r2SCAN, for one domain at 0 K run on NaO3Ta (R3c) finished: abs(d33) = 24.9 pC/N
r2SCAN, for one domain at 0 K run on LaLiO7Ta2 (I-4m2) finished: abs(d33) = 0.0 pC/N
r2SCAN, for one domain at 0 K run on H2Na7O12P3 (Pmn21) finished: abs(d33) = 21.2 pC/N
r2SCAN, for one domain at 0 K run on BBe3O7Ta (R3m) finished: abs(d33) = 0.5 pC/N
r2SCAN, for one domain at 0 K run on BiInMoO6 (Pca21) finished: abs(d33) = 9.3 pC/N
r2SCAN, for one domain at 0 K run on Bi3Br2NaO4 (Amm2) finished: abs(d33) = 2.3 pC/N
r2SCAN, for one domain at 0 K run on AsMoNaO6 (Pca21) finished: abs(d33) = 0.5 pC/N
r2SCAN, for one domain at 0 K run on orthorhombic HCN finished: abs(d33) = 15.8 pC/N
r2SCAN, for one domain at 0 K run on AgF6Na2Tl (R3) finished: abs(d33) = 7.3 pC/N
r2SCAN, for one domain at 0 K run on scheelite-type BiNaO8W2 (I-4) finished: abs(d33) = 0.0 pC/N
r2SCAN, for one domain at 0 K run on RbSbSiO5 (Pna21) finished: abs(d33) = 3.1 pC/N
r2SCAN, for one domain at 0 K run on BiGaO3 (R3c) finished: abs(d33) = 16.7 pC/N
PBEsol, for one domain at 0 K run on rhombohedral BaTiO3 (R3m) finished: abs(d33) = 14.6 pC/N
r2SCAN+rVV10, for one domain at 0 K run on Na3PS4 (Pmn21) finished: abs(d33) = 44.7 pC/N
r2SCAN+rVV10, for one domain at 0 K run on CaLiN2Y (P3m1) finished: abs(d33) = 2.0 pC/N
r2SCAN, for one domain at 0 K run on H3LiMg (R3c) finished: abs(d33) = 1.5 pC/N
r2SCAN, for one domain at 0 K run on BaGa2O3S (Imm2) finished: abs(d33) = 3.3 pC/N
r2SCAN, for one domain at 0 K run on Bi2InO6Sc (R3) finished: abs(d33) = 15.2 pC/N
r2SCAN, for one domain at 0 K run on B2O6RbV (Pna21) finished: abs(d33) = 9.4 pC/N
r2SCAN+rVV10, for one domain at 0 K run on zinc-blende AgI finished: abs(d33) = 0.0 pC/N
r2SCAN+rVV10, for one domain at 0 K run on ClNa3S (P63mc) finished: abs(d33) = 20.7 pC/N
r2SCAN+rVV10, for one domain at 0 K run on Ba2ClH2I (P4mm) finished: abs(d33) = 20.0 pC/N
r2SCAN, for one domain at 0 K run on Li7O6Ta (R3) finished: abs(d33) = 0.0 pC/N
r2SCAN, for one domain at 0 K run on Ba3Ga3Ge2O14Ta (P321) finished: abs(d33) = 0.0 pC/N